* B₆O₁₂W [No. 148], (101̄1) slab: DFT-r2SCAN γ_surf 0.48 J m-2
* half-Heusler HfPtGe [F-43m], (111) surface: DFT-r2SCAN γ_surf 1.85 J m-2
* barium ruthenium oxide (BaRu₂O₄) [No. 59], (101) slab: DFT-r2SCAN (remark: may be polar) γ_surf 0.98 J m-2
* Ba4CdSb3O12 [Im-3m], (321) surface: DFT-PBEsol γ_surf 0.83 J m-2
* Ag2CuAsSe2S2 [Pmn21], (010) surface: r²SCAN+rVV10 γ_surf 0.34 J m-2
* Al₁₅As₂₀BIn₄ [No. 1], (201̄) slab: r²SCAN+rVV10 γ_surf 0.81 J m-2
* Cs5KTi2O7 [P-1], (10-1) surface: DFT-r2SCAN γ_surf 0.34 J m-2
* molybdenum oxide (Mo₂O₃) [No. 167], (0001) slab: r²SCAN+U γ_surf 1.52 J m-2
* yttrium tantalum iridium antimonide (YTaIr₂Sb₂) [No. 122], (213) slab: DFT-r2SCAN (remark: may be polar) γ_surf 1.83 J m-2
* CuF₆NO [No. 5], (010) slab: r²SCAN+U+rVV10 (remark: perhaps lowered by a distortion) γ_surf 0.11 J m-2
* C₂LiMgNbO₃Ti₂ [No. 160], (0001) slab: DFT-r2SCAN γ_surf 0.81 J m-2
* rubidium lithium mercury telluride (RbLiHgTe₂) [No. 62], (001) slab: r²SCAN+rVV10 γ_surf 0.30 J m-2